DFT results

When AlMe2(OiPr) adsorbed on β-Si3N4(0001) with 6.0 F and 6.0 NH per nm² (coverage 0.67 per nm², intact) is calculated with RPBE-D3//r2SCAN+rVV10 (remark: not checked against measurements; counts from the monomer, though the vapour can be largely dimers; at best metastable, as a reacted form is lower in r2SCAN+rVV10), the adsorption energy, defined as E(adsorbate/surface) − E(surface) − E(free adsorbate) is -0.75 eV.